According to r²SCAN, an O vacancy with added 2 H near the interface of amorphous SiO2 on amorphous InGaZnO4 (model 2) (3.2 Å into the amorphous InGaZnO4 from interface 1) (remark: one site in one model; a nearby site is lower; a lower state of another sort isn't counted; a lower structure may be missing; the passivant doesn't stay bonded at the defect; the defect moves or rebonds away from this site; an unsure charge correction; its depth differs with its charge; not checked against measurements) has an E_bind(2 H) referenced to free atoms, positive for binding, at EF = EV of a-InGaZnO₄ of 9.99 eV and a total binding energy with respect to 2 isolated H atoms (positive = stable), Fermi level at the middle of the a-InGaZnO₄ band gap of 8.48 eV.